compound & case & theory & remark & result \\
\hline
C in the symmetric tilt Σ3(111)/[1$\bar{1}$0] GB of fcc Ir & lowest-energy site, one solute atom per 0.77 nm² & DFT (r2SCAN) & - & smallest C-Ir spacing around the C solute 2.03 Å; Bader charge of the C solute -0.67 e; Voronoi volume of the C solute 8.4 Å^3 \\
interstitial C at the metastable form of the coincidence interface of IrAl(110) with O-terminated α-quartz SiO2(0001) & lowest-energy site, one solute atom per 1.27 nm², 10:6 surface unit cell match, twist angle 0°, SiO$_2$ strain 1.4% and -0.6% & DFT (r2SCAN) & an idealized interface, with no sites tried inside the SiO2; the partner has distorted; the clean interface may be only metastable; the host has moments that may be an artifact & smallest C-Ir spacing around the C solute 1.83 Å; Bader charge of the C solute -0.47 e; Voronoi volume of the C solute 15.3 Å^3 \\
interfacial C in the Ir(111)/N-TiN(111) coincidence interface (N-terminated TiN) & lowest-energy site, one solute atom per 1.02 nm², 16:13 surface unit cell match, twist angle 13.9°, TiN strain 0.8% and 0.8% & DFT (r2SCAN) & an idealized interface, with no sites tried inside the TiN & smallest C-Ir spacing around the C solute 1.89 Å; smallest C-N spacing around the C solute 2.59 Å; Bader charge of the C solute -0.34 e; Voronoi volume of the C solute 13.7 Å^3 \\